| crystal | space group | case | lab value | functional | remark | result |
|---|---|---|---|---|---|---|
| LaCo12B6 | R-3m | - | - | PBEsol | - | bulk modulus 235 GPa |
| Mg2HgZnTe4 | Pm | - | - | LDA | doubtful: it includes the strain energy of another functional's geometry | formation energy from the elements -0.53 eV atom⁻¹ |
| HfWB2 | Amm2 | - | - | v2-sregTM | - | D(E) averaged from about 0.2 eV below to about 0.2 eV above EF 0.170 states/eV per atom |
| Au2HgSiSeTe3 | P1 | - | - | PBEsol | - | mass density 7.862 g/cc; mean distance to the closest neighbouring atom 2.535 Å; unit-cell edge length a 7.019 Å; b-axis lattice constant 7.163 Å; c lattice constant 9.295 Å; mean first-shell distance ⟨R⟩ for the Au site 2.753 Å |
| Rb3KHg2Pb2 | Pm | - | - | PBEsol | - | VRH shear modulus G 6.11 GPa; VRH-averaged elastic modulus E 15.74 GPa; ν_VRH 0.288; polycrystalline P-wave velocity 1.900 km/s; vt (polycrystal) 1.036 km/s; elastic-constant Debye temperature TD 100.2 K |
| VClBr3 | Pmn21 | - | - | r2SCAN+D3(BJ) | - | formation energy from the elements -1.20 eV atom⁻¹ |
| Ge5SnS5Se | P3m1 | -1.5% isotropic strain within the (10-10) plane | - | PBEsol | doubtful: the cells may differ in a second way, such as a distortion that only some of them made, so their differences needn't come from the stated change | E_strained − E_unstrained 0.476 meV atom⁻¹; average in-plane stress (tensile positive) -0.687 GPa |
| K2ZrPoO6 | Fm-3m | - | - | PBEsol | - | VRH shear modulus G 94.97 GPa; VRH-averaged elastic modulus E 233.3 GPa; elastic constant C11 327.4 GPa; elastic constant C12 50.79 GPa; elastic constant C44 73.55 GPa |
| Ca2NbO4 | I4/mmm | - | - | WC | - | D(E) averaged from about 0.2 eV below to about 0.2 eV above EF 0.393 states/eV per atom |
| UFe3B2 | P6/mmm | (0001)-plane biaxial strain: +4.5%, cell clamped out of plane | - | rSCAN | - | D(E) averaged from about 0.2 eV below to about 0.2 eV above EF 0.656 states/eV per atom; E_strained − E_unstrained 78.73 meV atom⁻¹; average in-plane stress (tensile positive) 24.12 GPa |
| Fe6InSi | P-6m2 | - | - | PBEsol | - | magnetization M 1.59 Bohr magnetons per atom |
| AuSnSb | P3m1 | - | - | LDA | doubtful: it includes the strain energy of another functional's geometry | formation energy from the elements -0.11 eV atom⁻¹ |
| Cu3AgZn2Si2Te8 | C2 | -0.5% biaxial strain in the (010) plane | - | PBEsol | - | photon energy at which the absorption coefficient reaches 10 μm⁻¹ 1.231 eV; reflectance (589 nm) 34.16 %; refractive index n (λ = 589 nm) 3.579; optical extinction coefficient at a wavelength of 589 nm 0.881; refractive index n (λ = 193 nm) 1.431; optical extinction coefficient at a wavelength of 193 nm 2.244 |
| Si | C2/m | - | Si (phase not stated): band gap = 1.17 eV (near 0 K) | HSE06 | - | computed VBM–CBM gap 0.82 eV |
| Co2Ni3 | Immm | - | - | PET-OMat-S (machine-learned potential) | - | atomic volume 10.8 Å3/atom |
| Cs3SO4H | P-43m | +2% uniaxial strain parallel to [111] | - | PBEsol | - | hole effective mass (harmonic mean over directions) 0.508 mₑ; E_strained − E_unstrained 0.635 meV atom⁻¹; stress along the uniaxial loading direction (positive for tension) 0.544 GPa |